The recoil ejection of SH from the surface of MoS2 monolayer with 1.4 added H atoms/nm² (SH launched as a whole along the outward normal, its S having 3 bonds to surface Mo and lying 1.06 Å below the outermost atom, 1.40 nm² surface cell, T = 0 K) was studied in r²SCAN, where its mean S–Mo anchoring bond length, pre-kick equals 2.48 Å, its S–H distance inside the group before the recoil kick equals 1.40 Å, its Q_Bader(group) before recoil equals -0.38 e, its q(S) of the kicked atom (Bader partitioning, before recoil) equals -0.41 e and its average Bader charge on the bonded Mo neighbours prior to recoil equals 1.08 e.